Computed values

Crystal & Symmetry & Case & Theory & Remark & Classical hole-capture energy barrier from the crossing of the configuration-coordinate curves, initial charge -3 [eV] \\
\hline
monoclinic hafnium dioxide & P2$_1$/c, monoclinic & $\mathrm{Cu_{Hf}}$ defect, net spin moment: 1 μB for charge -2, 0 μB for charge -3 & r²SCAN & the host also self-traps holes; from an extrapolated curve; such barriers missed their lab check, and real ones can be far lower & 1.80 \\